Q: What does r²SCAN+SOC give for the (0 1 0) monoclinic Pt3Si surface (3.9 Å film) (remark: doubtful: it includes the strain energy of another functional's geometry)?
A: The surface energy γ is 1.81 J/m^2.

Task: estimate the r2SCAN result for the (0 1 0) MgHgZnTe3 surface (Cm) (8.9 Å film).
Answer: surface energy γ 0.26 J/m^2

Task: estimate the PBEsol result for the (1 1 0) Pt5Al surface (P4/mmm) (9.8 Å film).
Answer: surface energy γ 2.04 J/m^2

Task: estimate the vdW-DF3-opt2 result for the (1 1 0) Pt4Ag surface (I4/m) (13.3 Å film) (remark: doubtful: it includes the strain energy of another functional's geometry).
Answer: surface energy γ 2.49 J/m^2

Q: What does SevenNet-0 (machine-learned potential) give for the (0 1 0) CeCoC2 surface (Cc) (7.8 Å film)?
A: The surface energy γ is 1.27 J/m^2.

Task: estimate the PBEsol result for the (1 0 1) Hf4NiSi surface (P4/mcc) (6.0 Å film).
Answer: surface energy γ 2.18 J/m^2

Task: estimate the PET-MAD-S 1.6 (machine-learned potential) result for the (100) surface of V6Mo (C2/m) (8.9 Å film).
Answer: surface energy γ 3.12 J/m^2

Task: estimate the r²SCAN+SOC result for the (1 1 0) LaScAl2 surface (P4/mmm) (12.5 Å film).
Answer: surface energy γ 1.10 J/m^2

Q: What does GAM give for the (010) surface of InGa2AsSb2 (Cm) (4.3 Å film) (remark: doubtful: it includes the strain energy of another functional's geometry)?
A: The surface energy γ is 0.24 J/m^2.

Q: What does MS0 give for the (0 1 0) In2CrTeO8 surface (Cmmm) (3.4 Å film) (remark: doubtful: it includes the strain energy of another functional's geometry)?
A: The surface energy γ is 0.84 J/m^2.

Q: What does LDA give for the (0 1 0) Cs2AgCuO4 surface (Amm2) (13.0 Å film) (remark: doubtful: it includes the strain energy of another functional's geometry)?
A: The surface energy γ is 0.26 J/m^2.

Task: estimate the r²SCAN+SOC result for the (10-10) Mg3RhAl3Si2 surface (P-62m) (5.8 Å film) (remark: doubtful: it includes the strain energy of another functional's geometry).
Answer: surface energy γ 1.11 J/m^2

Task: estimate the PBEsol result for the (11-20) surface of Ga3AlP3Sb (R3m) (9.9 Å film).
Answer: surface energy γ 0.68 J/m^2

Task: estimate the PBEsol result for the (1 1 0) Rh4Pt5Zn surface (P4/mmm) (5.8 Å film).
Answer: surface energy γ 2.38 J/m^2

Task: estimate the PBEsol result for the (0 1 0) ordered Hg0.2Zn0.8Te surface (Imm2) (10.9 Å film).
Answer: surface energy γ 0.33 J/m^2

Task: estimate the r2SCAN result for the (010) surface of Pd2Cu3Ga8 (Cmmm) (12.3 Å film).
Answer: surface energy γ 1.15 J/m^2

Q: What does SevenNet-l3i5 (machine-learned potential) give for the (10-10) FePt2 surface (P63/mmc) (14.9 Å film)?
A: The surface energy γ is 1.98 J/m^2.

Task: estimate the HSE06 result for the (0 0 1) W4Mo3 surface (C2/m) (5.2 Å film) (remark: doubtful: it includes the strain energy of another functional's geometry).
Answer: surface energy γ 4.25 J/m^2

Task: estimate the MACE-MPA-0 (machine-learned potential) result for the (0 1 0) ordered GaP0.2As0.4Sb0.4 surface (Cm) (6.1 Å film).
Answer: surface energy γ 0.51 J/m^2

Task: estimate the SevenNet-0 (machine-learned potential) result for the (0 1 0) Mg4La2PtPd surface (Amm2) (6.4 Å film).
Answer: surface energy γ 0.75 J/m^2

Q: What does PET-OMat-S (machine-learned potential) give for the (10-11) ZrCr6Ge6 surface (P6/mmm) (7.6 Å film)?
A: The surface energy γ is 1.55 J/m^2.

Task: estimate the SevenNet-l3i5 (machine-learned potential) result for the (100) surface of MnCoZn2 (I4/mmm) (3.6 Å film).
Answer: surface energy γ 1.42 J/m^2

Q: What does r²SCAN+D4 give for the (10-10) surface of wurtzite CdSe (P63mc) (7.5 Å film) (remark: doubtful: it includes the strain energy of another functional's geometry)?
A: The surface energy γ is 0.39 J/m^2.

Q: What does LDA give for the (1 1 0) CrSi surface (P4/nmm) (10.6 Å film) (remark: doubtful: it includes the strain energy of another functional's geometry)?
A: The surface energy γ is 2.10 J/m^2.